Calculated properties

Formula  Symmetry  Case  Method  Result  lab value
rhombohedral BaTiO<sub>3</sub>  R3m  -  HSE06  computed min. direct gap 4.33 eV; computed E<sub>g</sub> (with SOC) 3.95 eV  BaTiO3 (tetragonal, P4mm): smallest direct gap 3.05 eV (single crystal, 298 K, from k^2 extrapolation, optical absorption edge), band gap 3.2 eV
Cl1 Mo1 O4 Tm1  C2/m  -  r2SCAN  atomic volume 16.6 Å3/atom  -
Ag1 Cu1 Si1 Te4 Zn1  I-4  -  HSE06  maximum phonon frequency ω<sub>max</sub> at Γ (HSE06, no NAC) 357 1/cm; band strength A of the most intense infrared absorption with the HSE06 hybrid functional 397 km/mol per formula unit; summed intensity of all IR-active modes per unit volume with the HSE06 hybrid functional 4.63 km/mol per Å³; HSE06-calculated ratio of the strongest infrared line's strength to the summed strength of all lines 38 %; HSE06 frequency of the most intense IR mode 346 1/cm  -
O7 Pb2 Sb2  Ima2  -  r2SCAN  bulk modulus 127 GPa  -
Ba2 S3  I4<sub>1</sub>md  -  r2SCAN+U+rVV10  formation enthalpy -1.96 eV per atom  -
Ba1 Cd1 O2(102) slab  Pnma  -  r2SCAN+rVV10  γ<sub>surf</sub> 1.01 J/m²  -
Mo3 Nb4 Ti1  P4/mmm  -  r2SCAN  atomic volume 16.8 Å3/atom  -
lithium niobite (LiNbO<sub>2</sub>)  -  -  vdW-DF3-opt2  theoretical density 5.76 g/cc; decomposition energy (negative if stable) -122 meV atom⁻¹  -
Cu1 In1 Mg2 S4  Pmn2<sub>1</sub>  -  r2SCAN+rVV10  theoretical density 3.39 g/cc; decomposition energy (negative if stable) 44 meV atom⁻¹; cohesive energy (E<sub>coh</sub>) 3.96 eV per atom  -
Ba1 Lu2 Te4(100) slab  Pnma  -  r2SCAN  γ<sub>surf</sub> 0.44 J/m²  -
BeZnSi2P4  I-42m  temperature: 600, bands: hse06, carriers: electrons, doping: 19  strained cells' levels (r2SCAN, without spin-orbit coupling)  electron deformation potential 2.6 eV  -
O12 Sr4 Ti3 Zr1  I4mm  gap: own  MPB, on r2SCAN  minimum wavelength for anomalous GVD in a waveguide 796 nm  -